Calculated properties

MnNi3Co3Pt (space group P4mm)
functional: HSE
remark: doubtful: the cell isn't fully relaxed
total magnetic moment per atom: 1.64 μB per atom

ordered ScTiP₀.₅Sb₀.₅ (space group I4mm)
functional: vdW-DF3-opt2
remark: doubtful: it includes the strain energy of another functional's geometry
formation energy per atom: -0.92 eV per atom